Calculated properties

B3LYP-D4/C-PCM run on intermediate in the aqueous cleavage of the Ge-H bond of Ge(GeH3)2(OH)-H (a cluster model of germanium) by HF2⁻, 3 further explicit waters, etchant at 1 mol/L, associative path; at this point: adduct finished: Ge-H distance (bond to the leaving group) = 1.536 Å, Ge-F distance (new bond) = 2.233 Å, angle between the new bond and the bond to the leaving group = 83 degrees